We ran r2SCAN meta-GGA on interstitial H in non-crystalline In-Sn oxide of metal ratio In:Sn = 5:1 (in charge state -1, bonded as H–O(In)2 with O–In distances 2.12, 2.16 Å, next O 1.58 Å from H) (remark: a learned potential made the glass; this method's wavenumbers just missed their lab check) and found that its harmonic O–H bond-stretching wavenumber is 2840 cm-1, its interatomic distance of the O–H bond is 1.006 Å and its q_Bader(H) is 0.59 e.

We ran r2SCAN meta-GGA on interstitial H in amorphous Sn-Zn oxide (Sn:Zn = 2:1) (charge -1, as a hydroxyl whose O is bonded to Sn at 2.09 Å, Sn at 2.19 Å, with the next O 1.79 Å from H) (remark: a learned potential made the glass; this method's wavenumbers just missed their lab check) and found that its harmonic O–H bond-stretching wavenumber is 3292 cm-1, its interatomic distance of the O–H bond is 0.988 Å and its q_Bader(H) is 0.64 e.

We ran r2SCAN meta-GGA on a-In-Mg-Zn-O (In:Mg:Zn = 3:1:2) containing an H_i defect (+1 charge, hydroxyl H on an O linked to Mg at 2.06 Å and In at 2.20, 2.29 Å, next O at 1.84 Å from H) (remark: a learned potential made the glass; this method's wavenumbers just missed their lab check) and found that its harmonic O–H bond-stretching wavenumber is 3340 cm-1, its interatomic distance of the O–H bond is 0.984 Å and its q_Bader(H) is 0.62 e.

We ran r2SCAN meta-GGA on interstitial H in amorphous In-W oxide (In:W = 5:1) (charge -1, as a hydroxyl whose O is bonded to In at 2.14 Å, In at 2.18 Å, In at 2.36 Å, with the next O 1.96 Å from H) (remark: a learned potential made the glass; this method's wavenumbers just missed their lab check) and found that its harmonic O–H bond-stretching wavenumber is 3512 cm-1, its interatomic distance of the O–H bond is 0.977 Å and its q_Bader(H) is 0.61 e.